- m-HfO₂, defect pair of an Y-for-Hf substitution and a Si-for-Hf substitution, charge -1, C1 symmetry, atom: the defect's Si, with 4 O as neighbours: r2SCAN (remark: the structure may be metastable in r2SCAN) single-atom spring constant k_max along the stiffest direction with all other atoms clamped 46.8 eV/Å², middle eigenvalue of the on-site force-constant matrix with all other atoms held fixed 40.5 eV/Å², self-force constant along the softest principal axis with the rest of the lattice frozen 27.1 eV/Å²